First-principles data

1. RhMgY (P-62m, No. 189): r²SCAN bare plasma frequency ω$_{pl}$ 3.34 eV, Fermi velocity v$_F$ (rms) 4.21 ×10⁵ m/s, ρ$_{0λ}$ product 20.3 ×10⁻¹⁶ Ω m², minimum plasma frequency 3.34 eV, highest plasma frequency ω$_p$ in any direction 3.35 eV, resistivity × MFP along the best axis 20.2 ×10⁻¹⁶ Ω m²
2. Hf2Zn3Al (P63/mmc): r²SCAN bare plasma frequency ω$_{pl}$ 3.91 eV, Fermi velocity v$_F$ (rms) 4.40 ×10⁵ m/s, ρ$_{0λ}$ product 15.0 ×10⁻¹⁶ Ω m², minimum plasma frequency 3.91 eV, highest plasma frequency ω$_p$ in any direction 3.92 eV, resistivity × MFP along the best axis 14.6 ×10⁻¹⁶ Ω m²
3. GaPt$_2$ScCa (I-4m2, No. 119): r²SCAN bare plasma frequency ω$_{pl}$ 4.07 eV, Fermi velocity v$_F$ (rms) 5.18 ×10⁵ m/s, ρ$_{0λ}$ product 16.0 ×10⁻¹⁶ Ω m², minimum plasma frequency 3.94 eV, highest plasma frequency ω$_p$ in any direction 4.13 eV, resistivity × MFP along the best axis 15.4 ×10⁻¹⁶ Ω m²
4. SrZn2GaSi (Imm2): r²SCAN bare plasma frequency ω$_{pl}$ 4.55 eV, Fermi velocity v$_F$ (rms) 8.76 ×10⁵ m/s, ρ$_{0λ}$ product 22.3 ×10⁻¹⁶ Ω m², minimum plasma frequency 2.66 eV, highest plasma frequency ω$_p$ in any direction 5.41 eV, resistivity × MFP along the best axis 16.1 ×10⁻¹⁶ Ω m²
5. AlGa$_4$Zn$_3$Sr$_2$ (P-4m2, No. 115): r²SCAN bare plasma frequency ω$_{pl}$ 5.36 eV, Fermi velocity v$_F$ (rms) 8.60 ×10⁵ m/s, ρ$_{0λ}$ product 15.4 ×10⁻¹⁶ Ω m², minimum plasma frequency 4.01 eV, highest plasma frequency ω$_p$ in any direction 5.91 eV, resistivity × MFP along the best axis 12.8 ×10⁻¹⁶ Ω m²
6. CaPd3Cu2 (P6/mmm): r²SCAN bare plasma frequency ω$_{pl}$ 4.43 eV, Fermi velocity v$_F$ (rms) 6.04 ×10⁵ m/s, ρ$_{0λ}$ product 15.9 ×10⁻¹⁶ Ω m², minimum plasma frequency 4.20 eV, highest plasma frequency ω$_p$ in any direction 4.86 eV, resistivity × MFP along the best axis 15.8 ×10⁻¹⁶ Ω m²
7. CoSnAs (Pmn21): r²SCAN bare plasma frequency ω$_{pl}$ 3.29 eV, Fermi velocity v$_F$ (rms) 3.59 ×10⁵ m/s, ρ$_{0λ}$ product 17.4 ×10⁻¹⁶ Ω m², minimum plasma frequency 3.15 eV, highest plasma frequency ω$_p$ in any direction 3.39 eV, resistivity × MFP along the best axis 16.1 ×10⁻¹⁶ Ω m²
8. MoTi$_4$C$_4$N (R-3m, No. 166): r²SCAN bare plasma frequency ω$_{pl}$ 4.16 eV, Fermi velocity v$_F$ (rms) 4.36 ×10⁵ m/s, ρ$_{0λ}$ product 13.3 ×10⁻¹⁶ Ω m², minimum plasma frequency 3.71 eV, highest plasma frequency ω$_p$ in any direction 4.37 eV, resistivity × MFP along the best axis 12.2 ×10⁻¹⁶ Ω m²
9. Ti6Ga3Al (P21/m): r²SCAN bare plasma frequency ω$_{pl}$ 1.39 eV, Fermi velocity v$_F$ (rms) 1.57 ×10⁵ m/s, ρ$_{0λ}$ product 43.2 ×10⁻¹⁶ Ω m², minimum plasma frequency 1.28 eV, highest plasma frequency ω$_p$ in any direction 1.47 eV, resistivity × MFP along the best axis 39.1 ×10⁻¹⁶ Ω m²
10. NiTcLaSi$_2$ (I-4m2, No. 119): r²SCAN bare plasma frequency ω$_{pl}$ 3.74 eV, Fermi velocity v$_F$ (rms) 3.57 ×10⁵ m/s, ρ$_{0λ}$ product 14.7 ×10⁻¹⁶ Ω m², minimum plasma frequency 3.16 eV, highest plasma frequency ω$_p$ in any direction 4.68 eV, resistivity × MFP along the best axis 10.1 ×10⁻¹⁶ Ω m²
11. MoBa$_2$N$_3$ (Cmce, No. 64): r²SCAN bare plasma frequency ω$_{pl}$ 2.11 eV, Fermi velocity v$_F$ (rms) 2.96 ×10⁵ m/s, ρ$_{0λ}$ product 35.5 ×10⁻¹⁶ Ω m², minimum plasma frequency 1.09 eV, highest plasma frequency ω$_p$ in any direction 3.29 eV, resistivity × MFP along the best axis 15.5 ×10⁻¹⁶ Ω m²
12. tetragonal NdIr2Ge2 (P4/nmm, #129): r²SCAN bare plasma frequency ω$_{pl}$ 3.97 eV, Fermi velocity v$_F$ (rms) 4.73 ×10⁵ m/s, ρ$_{0λ}$ product 16.1 ×10⁻¹⁶ Ω m², minimum plasma frequency 2.12 eV, highest plasma frequency ω$_p$ in any direction 4.62 eV, resistivity × MFP along the best axis 12.2 ×10⁻¹⁶ Ω m²
13. Sn$_4$Cu$_4$Er$_3$ (Immm, No. 71): r²SCAN bare plasma frequency ω$_{pl}$ 3.20 eV, Fermi velocity v$_F$ (rms) 6.43 ×10⁵ m/s, ρ$_{0λ}$ product 32.9 ×10⁻¹⁶ Ω m², minimum plasma frequency 2.55 eV, highest plasma frequency ω$_p$ in any direction 3.89 eV, resistivity × MFP along the best axis 23.8 ×10⁻¹⁶ Ω m²
14. Zr$_3$HfSc$_4$ (Pmn2$_1$, No. 31): r²SCAN bare plasma frequency ω$_{pl}$ 2.30 eV, Fermi velocity v$_F$ (rms) 1.98 ×10⁵ m/s, ρ$_{0λ}$ product 19.8 ×10⁻¹⁶ Ω m², minimum plasma frequency 2.27 eV, highest plasma frequency ω$_p$ in any direction 2.35 eV, resistivity × MFP along the best axis 18.8 ×10⁻¹⁶ Ω m²
15. AgRh$_2$B (R3m, No. 160): r²SCAN bare plasma frequency ω$_{pl}$ 6.08 eV, Fermi velocity v$_F$ (rms) 6.22 ×10⁵ m/s, ρ$_{0λ}$ product 8.96 ×10⁻¹⁶ Ω m², minimum plasma frequency 5.85 eV, highest plasma frequency ω$_p$ in any direction 6.19 eV, resistivity × MFP along the best axis 7.82 ×10⁻¹⁶ Ω m²
16. Sn$_4$PtRh$_3$Sr$_2$ (P-4m2, No. 115): r²SCAN bare plasma frequency ω$_{pl}$ 3.99 eV, Fermi velocity v$_F$ (rms) 4.40 ×10⁵ m/s, ρ$_{0λ}$ product 14.5 ×10⁻¹⁶ Ω m², minimum plasma frequency 2.45 eV, highest plasma frequency ω$_p$ in any direction 4.56 eV, resistivity × MFP along the best axis 11.1 ×10⁻¹⁶ Ω m²